| formula | case | theory | remark | result |
|---|---|---|---|---|
| GeS₂ in the amorphous state | reaction Ge-S + HF → Ge-F + H-S of one molecule with one Ge-S bond, for one 2.35 Å Ge–S bond chosen for its low-energy transition state, attacked Ge coordinated by 2 S, leaving S by 2 Ge, Ge–S–Ge angle 83° | transition-state theory on r2SCAN+rVV10 | not checked against measurements; a learned potential made the glass; the attacked bond doesn't fully break; no tunnelling or back reaction | log₁₀(k0/s⁻¹) at 900 °C, with the zero-point term absorbed into the prefactor k0 13.0 |
| the gas-phase dissociative electron attachment e⁻ + BEtCl2 → BCl2⁻ + C2H5 | - | r2SCAN-D4//ωB97X-D3(BJ) | not checked against measurements | thermochemical onset at 0 K 2.91 eV |